DFT results

At the GGA-PBEsol level, the (001) surface plane of AgRu₅Sc₆ (Immm) (6.7 Å thick layer) shows a theoretical VBM–CBM gap of 0.00 eV.
According to HSE, a neutral missing Ru atom (14-fold site) in Ru₃VSi₂ (P4/mmm) (24-site supercell) has a near-Fermi-level density of states (DOS, window half-width ≈ 0.4 eV) of 0.269 states/eV per atom, a spin polarization near the Fermi level of 23.15 %, a cell spin magnetic moment of 3.699 Bohr magnetons and a maximum spin magnetic moment on a single atom of 1.112 Bohr magnetons.
At the GGA-PBEsol level, Fe substituting for Al in γ-TiAl (P4/mmm) (1 in 16) shows a substitution energy of 0.57 eV.
According to HSE, AuZr (P4/nmm) has a theoretical VBM–CBM gap of 0.00 eV.
At the HSE level, a substitutional Sr impurity at the Rb site in RbCuF₃ (rubidium copper trifluoride) (Cmmm) (on 1 of 6 sublattice sites) (remark: doubtful: it relaxed to a cell whose proportions differ from the given one's by over 8%) shows a near-Fermi-level density of states (DOS, window half-width ≈ 0.4 eV) of 0.190 states/eV per atom.
According to vdW-DF-C09, the (100) surface plane of InNi₃ (I4/mmm) (3.8 Å thick layer) has a vacuum work function of 4.47 eV.
According to rSCAN, GaYN₂ (P3m1) has an average electron effective mass of 0.16 mₑ.
At the GGA-PBEsol level, AlGa₆As₄Sb₃ (P1) shows a theoretical largest gap near EF of 0.212 eV and a theoretical occupied-unoccupied gap of 0.212 eV.
According to GGA-PBEsol, a substitutional Ir impurity at the Co site (13-fold site) in Pd₂Co₅Fe₇ (P4/mmm) (doped with 10% iridium) has a near-Fermi-level density of states (DOS, window half-width ≈ 0.4 eV) of 0.879 states/eV per atom, a spin polarization near the Fermi level of -52.62 %, a cell spin magnetic moment of 56.51 Bohr magnetons and a maximum spin magnetic moment on a single atom of 2.933 Bohr magnetons.
At the GGA-PBEsol level, Co₂Cu₂In₃Sb₃ (P3m1) (remark: without LO-TO splitting) shows a highest Γ-point phonon frequency of 231 1/cm.
According to WC, Al₃FeSc₄ (P4/mmm) has a theoretical VBM–CBM gap of 0.00 eV.
At the BEEF-vdW level, a 2D sheet of VOF₃ (vanadium oxytrifluoride) shows a theoretical largest gap near EF of 3.664 eV and a theoretical occupied-unoccupied gap of 3.664 eV.
At the OFR2 level, a neutral native vanadium interstitial in VMo₃S₆Se₂ (Cm) (24-site supercell) (remark: doubtful: the cells may differ in a second way, such as a distortion that only some of them made, so their differences needn't come from the stated change) shows a near-Fermi-level density of states (DOS, window half-width ≈ 0.4 eV) of 0.282 states/eV per atom.
At the WC level, a substitutional B impurity at the O site in GaLa₃O (Pm3̄m) (on 1 of 8 sublattice sites) (remark: doubtful: it includes the strain energy of another functional's geometry) shows a substitution energy of 7.51 eV.
At the LDA level, a neutral C interstitial in Co2Pt (I4/mmm) (27-atom cell, Pt-rich) (remark: doubtful: it includes the strain energy of another functional's geometry) shows a formation energy of 0.33 eV.
At the r²SCAN level, the (101̄0) surface plane of Cu₂AgPd₃ (P3̄m1) (4.7 Å thick layer) shows a vacuum work function of 4.84 eV.
At the HSE level, Cu2Ga4P2SeS3 (C2) shows a Voigt–Reuss–Hill shear modulus of 41.00 GPa, an E_Hill of 104.8 GPa, a ΔH_mix relative to CuGa₂PSe₂ (I4̄m2) and CuGa₂PS₂ (I4̄m2) of 1.058 meV/atom, a Poisson's ratio (Voigt–Reuss–Hill average) of 0.278, an aggregate compressional wave velocity VP of 5.472 km/s and a transverse acoustic velocity vT in polycrystalline form of 3.033 km/s.
At the GGA-PBEsol level, AuK₄Br₂Cl (P2/m) shows a Voigt–Reuss–Hill shear modulus of 7.75 GPa, an E_Hill of 19.89 GPa, a highest phonon frequency at q = 0 for the cell used in the calculation of 147.8 1/cm, a Poisson's ratio (Voigt–Reuss–Hill average) of 0.282, an aggregate compressional wave velocity VP of 2.776 km/s and a transverse acoustic velocity vT in polycrystalline form of 1.529 km/s.
According to GGA-PBEsol, CaSr₂As₂O₈ (R3̄m) has a bulk elastic modulus of 94 GPa.
According to r²SCAN, the (001) surface plane of BiZrSc (P4/nmm) (7.9 Å thick layer) has a surface energy σ of 0.69 J m⁻².
According to HSE12, a neutral S-on-Pb antisite defect (site 1 of 2) in SnPbSSe (Cm) (36-site supercell) has a theoretical largest gap near EF of 0.890 eV and a theoretical occupied-unoccupied gap of 0.890 eV.
According to HSEsol, Mg5Zr4 (I4/mmm) has a theoretical VBM–CBM gap of 0.00 eV.
At the HSE12 level, a neutral vacancy (site 3 of 4) in P (phosphorus) (Amm2) (24-site supercell) shows a theoretical occupied-unoccupied gap of 0.785 eV, a cell spin magnetic moment of 1 Bohr magnetons and a maximum spin magnetic moment on a single atom of 0.332 Bohr magnetons.
At the GGA-PBEsol level, the (100) surface plane of PtLaGe₃ (P2/m) (4.2 Å thick layer) shows a surface energy σ of 1.07 J m⁻².
According to GGA-PBEsol, the (010) surface plane of HgAg₂SiS₃Se (Cm) (3.9 Å thick layer) has an electron affinity (EA) of 4.95 eV.
At the r2SCAN+rVV10 level, a substitutional P impurity at the Zn site in kesterite CZTS (on 1 of 4 sublattice sites) shows a substitution energy of 3.75 eV.
According to GGA-PBEsol, a thin film exposing the (100) face of Al₂Co₂Ti (approx. thickness 11 Å, Cu instead of the outermost Al) has a net spin moment of 0.04 μB per atom.
According to r²SCAN, a substitutional Ag impurity at the W site (5-fold site) in triclinic W₂La₂O₉ (on 1 of 4 sublattice sites) has a cell spin magnetic moment of 1 Bohr magnetons and a maximum spin magnetic moment on a single atom of 0.673 Bohr magnetons.
According to HSE, a substitutional Pb impurity at the Al site (5-fold site) in Al₂SiO₅ (Pnnm) (on 1 of 8 sublattice sites) (remark: doubtful: two programs disagree under PBEsol) has a substitution energy of 8.61 eV.
At the HSE03 level, ordered Fe₂Se₀.₅S₂.₅ (C2) (remark: doubtful: it includes the strain energy of another functional's geometry) shows a ΔH_mix relative to Fe₂Se₃ (R3̄c) and Fe₂S₃ (R3̄c) of 9.714 meV/atom.
According to LDA, the (112̄0) surface plane of TiKS₂ (R3m) (5.3 Å thick layer) has a vacuum work function of 3.19 eV.
According to r²SCAN, a neutral missing Hf atom (site 2 of 3) in Zr₂Hf₃CN₄ (R3m) (30-site supercell) has a mean outward relaxation of the nearest neighbours around the defect of 0.112 Å and a maximum host-atom displacement of 0.130 Å.